Computed values

compound, space group, system, functional, energy of the spin-disordered state relative to the magnetically ordered state [meV per spin], fraction of the local moment magnitude retained in the spin-disordered state [%], pressure of the spin-disordered paramagnetic state relative to the magnetically ordered state [GPa]
HfTiMn4Rh6, "C2/m, monoclinic", transition: Curie, GGA-PBE, 45, 100, -0.2
Mn2SeS, P-6m2, transition: Néel, r2SCAN meta-GGA, 90, 101, 1.7
CrO, P42/mmc, transition: Néel, r2SCAN meta-GGA, 143, 101, 2.2
FeSbO4, "I4_1md, tetragonal", transition: Néel, r2SCAN meta-GGA, 58, 101, 0.4
FeB-type MnB, -, transition: Curie, GGA-PBE, 101, 78, -3.4
orthorhombic MnCoSi, "Pnma, orthorhombic", transition: Curie, GGA-PBE, 65, 88, 0.0
Zr3Mn2Si3, "Cmcm, orthorhombic", transition: Néel, GGA-PBE, 37, 100, 0.1
LaMn2AcO6, "R32, rhombohedral", transition: Curie, GGA-PBE, 88, 97, -0.3
Mn2CoGa, R-3m, transition: Néel, GGA-PBE, 89, 97, 0.2